DFT results

1. yttrium orthotantalate(100) slab (P2$_{1}$), 10.2 Å thick film: HSE06@PBE calculated energy gap 4.85 eV [lab value: bulk YTaO4 (phase not stated): optical gap 5.0 eV (luminescence excitation spectrum)]
2. Al$_{4}$CuRu (R$\bar{3}$m), $\mathrm{Pb_{Al}}$ defect (next to 1 Cu and 3 Ru), on 1 of 16 sublattice sites: LDA lattice constant a 4.038 angstrom, cell length c 20.61 angstrom, doped-site bond distance d$_{avg}$, averaged over the 4 nearest neighbours 2.660 angstrom, atomic volume change ΔΩ/Ω$_{0}$ 1.838 %
3. SrAl2Si2 (P-3m1), (11-20) surface, 6.3 Å film: PBE (remark: doubtful: it includes the strain energy of another functional's geometry) specific surface energy 0.83 J m⁻²
4. Al2CO (P-6m2), (11-20) surface, 6.9 Å film: HSE06@PBE VBM depth below vacuum 5.86 eV
5. dimolybdenum nitride (R$\bar{3}$m): rVV10 DOS near E$_{F}$ (about ±0.2 eV) 0.568 states/eV per atom, Fermi velocity averaged over the Fermi surface 4.049 10⁵ m/s
6. NbTa$_{3}$C$_{4}$ (Cmmm): r2SCAN+SOC DOS near E$_{F}$ (about ±0.4 eV) 0.307 states/eV per atom
7. Fe$_{6}$LiGe$_{4}$(0001) slab (R$\bar{3}$m), 6.4 Å thick film: PBEsol work function Φ 4.89 eV
8. GaAlSc$_{4}$N$_{6}$ (C2/m): r2SCAN+D3(BJ) cell volume per atom 10.5 Å³ per atom
9. ZnTe (F-43m), (110) surface, 8.6 Å film: HSE06 calculated minimum direct energy gap 2.783 eV [lab value: bulk ZnTe (cubic, F-43m): band gap 2.25 eV (300 K)]
10. monoclinic AlGaO$_{3}$(100) slab, 11.7 Å thick film: PBEsol average nearest-neighbor distance ⟨d$_{NN}$⟩ 1.846 angstrom, separation of the film's two opposite outermost atomic planes 9.863 angstrom, shortest interatomic distance 1.811 angstrom
11. PbGeO$_{4}$ (Pmn2$_{1}$): r2SCAN+D3(BJ) calculated energy gap 0.55 eV
12. ruthenium oxide(110) slab (I4$_{1}$/amd), 4.0 Å thick film: PW91 work function Φ 4.65 eV [lab value: RuO2 (tetragonal, P42/mnm): work function 5.2 eV]
13. fcc nickel(111) slab, 6.1 Å thick film: PBE average nearest-neighbor distance ⟨d$_{NN}$⟩ 2.462 angstrom, separation of the film's two opposite outermost atomic planes 4.000 angstrom, shortest interatomic distance 2.462 angstrom
14. rocksalt lanthanum monoarsenide(001) slab (Fm$\bar{3}$m), 6.2 Å thick film: r2SCAN VBM depth below vacuum 3.76 eV
15. Zn$_{5}$MgO$_{6}$ (P3m1), neutral $\mathrm{V_{O}}$ defect (site 1 of 6), calculated in a cell of 36 atoms: r2SCAN calculated widest DOS gap near the Fermi level E$_{F}$ 1.759 eV, calculated energy separation between the highest filled and lowest empty states 1.759 eV
16. Sn$_{2}$Ir (Fm$\bar{3}$m): PBE DOS near E$_{F}$ (about ±0.4 eV) 0.412 states/eV per atom
17. CoRh(10$\bar{1}$0) slab (P6$_{3}$/mmc), 4.5 Å thick film: MACE-MPA-0 (machine-learned potential) specific surface energy 1.96 J m⁻²
18. magnesium chromite (I4$_{1}$/amd), $\mathrm{Bi_{Mg}}$ defect, on 1 of 4 sublattice sites: PBEsol (remark: doubtful) net spin magnetization integrated over the cell 0.002 Bohr magnetons, highest spin magnetic moment among all atomic sites 2.815 Bohr magnetons
19. Sn$_{4}$Ta$_{2}$S$_{10}$TeSe, ultrathin sheet: PBE (remark: doubtful) work function Φ 5.49 eV
20. wurtzite cadmium(II) telluride(10$\bar{1}$0) slab (P6$_{3}$mc), 12.1 Å thick film: PBEsol (remark: doubtful: it includes the strain energy of another functional's geometry) specific surface energy 0.23 J m⁻²
21. Ge$_{5}$STe$_{4}$(010) slab (Cm), 6.1 Å thick film: LDA conduction band minimum below the vacuum level 4.52 eV
22. AlCrO$_{2}$Cl$_{2}$ (Pmm2): r2SCAN net spin moment 0.50 μ_B/atom
23. WMoS2Se2 (Pm), sheet, 1 layer: PBE+D3(BJ) conduction-band effective mass 0.48 m₀
24. B1 yttrium mononitride: r2SCAN longitudinal acoustic velocity (polycrystalline average) 7.658 km s⁻¹, polycrystalline shear wave velocity 4.698 km s⁻¹, Θ$_{D}$ (elastic) 630.5 K